According to r2SCAN, CuTaO3 (R-3c) has a heat of formation of -2.23 eV/atom.

At the r²SCANh level, Ti7Zn8SiN16 (#1) shows a heat of formation of -1.08 eV/atom.

According to r²SCAN+rVV10, BiHg2Ba (#225) has a heat of formation of -0.58 eV/atom.

At the r²SCAN+D4 level, Th2CI3 (#60) shows a heat of formation of -1.11 eV/atom.

According to r2SCAN, Mg4Sc2C (#166) has a heat of formation of -0.24 eV/atom.

According to PBEsol, V2GeN (#194) has a heat of formation of -0.87 eV/atom.

According to PBEsol, Al2Ba3Ge3 (#63) has a heat of formation of -0.54 eV/atom.

At the r2SCAN level, Ti4C3Bi (#166) shows a heat of formation of -0.78 eV/atom.

At the r2SCAN level, Hf2Ni6Pt (C2/m) shows a heat of formation of -0.48 eV/atom.

At the r²SCAN+U level, Mo6BaO10 (#62) shows a heat of formation of -1.93 eV/atom.

At the HSE06 level, Be2ZnTe3 (#44) shows a heat of formation of -0.53 eV/atom.

According to r²SCAN+rVV10, SrGe3 (I4/mmm) has a heat of formation of -0.32 eV/atom.